Simulation summary

Sr2Co3O5 in Immm
functional: BEEF-vdW
remark: doubtful: it includes the strain energy of another functional's geometry
formation enthalpy: -1.6 eV per atom

Ag2CdGeSe2Te2 in Fmm2
functional: SevenNet-0 (machine-learned potential)
formation enthalpy: -0.3 eV per atom

HfTiFe3Sb2 in P1
functional: r2SCAN
formation enthalpy: -0.2 eV per atom

bismuthyl iodide (BiOI), atomically thin sheet
functional: LDA
remark: doubtful: it includes the strain energy of another functional's geometry
formation enthalpy: -1.3 eV per atom

HfNbF6 in Fm-3m
functional: SevenNet-0 (machine-learned potential)
formation enthalpy: -3.0 eV per atom

ordered In0.5Ga1.5Al2NAs3 in Cm
functional: optB88-vdW
remark: doubtful: it includes the strain energy of another functional's geometry
formation enthalpy: -0.3 eV per atom

ZnAl4As4S in R3m
functional: vdW-DF
remark: doubtful: it includes the strain energy of another functional's geometry
formation enthalpy: -0.7 eV per atom

ordered Hf0.5Ti0.5NbSi2 in Pmmm
functional: PBEsol
formation enthalpy: -0.5 eV per atom

Eu4MgIn3 in R-3m
functional: r2SCAN
formation enthalpy: -0.5 eV per atom

Sr2Au3AlGe4 in P-4m2
functional: PBEsol
formation enthalpy: -0.5 eV per atom

LaMn2Sn2 in I4/mmm
functional: MACE-MPA-0 (machine-learned potential)
remark: not the ground state
formation enthalpy: -0.3 eV per atom

RbZnCrF6 in P312
functional: LDA
remark: doubtful: it includes the strain energy of another functional's geometry
formation enthalpy: -2.7 eV per atom